Computed values

HAlO2, free-standing 2D crystal, +2.4% uniaxial strain in its plane, at right angles to a shortest lattice vector
functional: DFT-PBEsol
CBM depth below vacuum: 1.4 eV

CdTe
functional: GW (G₀W₀@PBE)
calculated band gap: 1.3 eV
measured: band gap = 1.44 eV (cubic, direct)

TlInSSe [R3m]
functional: DFT-PBE
hole effective mass mh* harmonically averaged over directions: 0.196 m0
Voigt–Reuss–Hill shear modulus: 20.83 GPa
Young's modulus (Voigt–Reuss–Hill average): 53.74 GPa
elastic stiffness constant C11: 72.40 GPa
elastic stiffness constant C12: 30.17 GPa

CdSn3O4 [P4mm]
functional: rev-vdW-DF2
hole effective mass mh* harmonically averaged over directions: 0.907 m0